Computed values

crystal	case	functional	remark	intrinsic coercive field for forward switching, from the steepest slope of the energy path [MV/cm]	intrinsic coercive field for backward switching, from the steepest slope of the energy path [MV/cm]
Hf0.5Zr0.5O2:(Ga,Ta) in the polar Pca2₁ phase, on 6.25% and 6.25% of cation sites respectively	cell relaxed to zero stress, single Hf14Zr14Ga2Ta2O64 SQS, all units switched together through Pbcm, oxygen penetrating the cation planes	DFT (PBEsol)	the same calculation in r2SCAN+rVV10 missed its lab check; real films switch at far lower fields	14.6	13.5
ZrO2:(Lu,Ta) in the polar Pca2₁ phase, on 6.25% and 6.25% of cation sites respectively	zero stress, single Zr28Lu2Ta2O64 SQS, homogeneous polarization switching via the tetragonal phase	DFT (r2SCAN)	the same calculation in r2SCAN+rVV10 missed its lab check; probably an upper bound; real films switch at far lower fields	11.1	9.4
polar orthorhombic (Pca21) Hf0.5Zr0.5O2 with Ce on 6.25% of the cation sites	(111) film at +1% biaxial strain, one quasi-random Hf15Zr15Ce2O64 cell, uniform polarization reversal with the polar and spacer layers swapping roles	DFT (PBEsol)	the same calculation in r2SCAN+rVV10 missed its lab check; another path to the same state is lower; real films switch at far lower fields	12.9	12.7
polar orthorhombic (Pca21) HfO2 with Bi on 6.25% of the cation sites and compensating vacancies on 1.56% of the O sites	stress-free, one quasi-random Hf30Bi2O63 cell, uniform polarization reversal with oxygen crossing the cation planes, through Pbcm	r2SCAN+rVV10	this method missed its lab check; real films switch at far lower fields	18.7	16.5
wurtzite Al0.67Sc0.33N with Ti on 6.25% of the cation sites and compensating vacancies on 2.08% of the cation sites	stress-free, one quasi-random Al28Sc16Ti3N48 cell, uniform polarization reversal through the layered hexagonal structure	r2SCAN+rVV10	this method missed its lab check; real films switch at far lower fields	7.3	6.7
Si-doped wurtzite Al0.67Sc0.33N with Si on 6.25% of cation sites and charge-compensating vacancies on 2.08% of cation sites	zero stress, one Al28Sc16Si3N48 SQS supercell, coherent switching path through the planar layered-hexagonal structure	DFT (r2SCAN)	the same calculation in r2SCAN+rVV10 missed its lab check; real films switch at far lower fields	15.4	18.3
ZnO (wurtzite), Mg content 75% of cation sites	zero stress, one Mg36Zn12O48 SQS supercell, coherent switching path through the planar layered-hexagonal structure	DFT (r2SCAN)	the same calculation in r2SCAN+rVV10 missed its lab check; real films switch at far lower fields	12.0	12.1
Ge-substituted Pca2₁ ZrO2, 6.25% of cation sites	film orientation (111), biaxial strain 0%, one Zr30Ge2O64 SQS, switching path: uniform, via tetragonal	r2SCAN+rVV10	this method missed its lab check; real films switch at far lower fields	9.4	7.5
Hf0.5Zr0.5O2:(Ga,Ta) in the polar Pca2₁ phase, on 3.12% and 3.12% of cation sites respectively	cell relaxed to zero stress, single Hf15Zr15GaTaO64 SQS, all units switched together through Pbcm, oxygen penetrating the cation planes	r2SCAN+rVV10	this method missed its lab check; real films switch at far lower fields	14.4	14.2
Zr-doped wurtzite Al0.75Sc0.25N with Zr on 6.25% of cation sites and charge-compensating vacancies on 2.08% of cation sites	zero stress, one Al32Sc12Zr3N48 SQS supercell, coherent switching path through the planar layered-hexagonal structure	r2SCAN+rVV10	this method missed its lab check; real films switch at far lower fields	13.5	12.4
Hf0.5Zr0.5O2:Sc (Pca2₁, 6.25% cation-site substitution, 1.56% of O sites vacant for charge balance)	ε = -1% (biaxial), (001) film, Hf15Zr15Sc2O63 SQS supercell, uniform P reversal, oxygen moving across the cation planes via a Pbcm structure	DFT (r2SCAN)	the same calculation in r2SCAN+rVV10 missed its lab check; real films switch at far lower fields	18.0	18.1
ZrO2:(Ga,Ta) in the polar Pca2₁ phase, on 6.25% and 6.25% of cation sites respectively	zero stress, single Zr28Ga2Ta2O64 SQS cell, homogeneous polarization switching with polar and spacer layers interchanged	DFT (PBEsol)	the same calculation in r2SCAN+rVV10 missed its lab check; another path to the same state is lower; real films switch at far lower fields	12.3	10.3